First-principles data

| Compound | Symmetry | Functional | Theoretical band gap Eg [eV] |
|---|---|---|---|
| HfZnGa2 | C2/m | r²SCAN+D3(BJ)-ATM | 0.00 |